[DFT (PBEsol)] WNb3C4 (space group P-6m2): V/N = 11.1 Å³ per atom